Computed values

| compound | symmetry | theory | width of the clear window above the lowest plasmon [eV] | width of the hyperbolic range of photon energy [eV] | chroma C* | lightness L* | redness a* | yellowness b* |
|---|---|---|---|---|---|---|---|---|
| MgZr₄N₅ | R-3m | r2SCAN | 0.10 | 0.60 | 71 | 90 | -6 | 71 |
| 3R-TaS₂ | R3m | r2SCAN | 0.75 | 0.68 | 8 | 55 | 3 | -7 |
| HgSbAs | R3m | r2SCAN | 0.32 | 0.00 | 8 | 75 | -2 | -8 |
| SrNi₂Si | P6₃/mmc | r²SCAN+rVV10 | 0.00 | 0.94 | 2 | 75 | -2 | 0.0 |
| simple cubic BaBiO₃ | - | r2SCAN | 0.93 | 0.00 | 27 | 25 | -5 | -26 |